Simulation summary

At the GLLB-SC level, Sr4PbTe5 (space group No. 87) (remark: doubtful) shows a mean electron mass of 0.24 m_e.

At the GGA-PBEsol level, LuCaPO (space group No. 166) shows a mean electron mass of 1.62 m_e.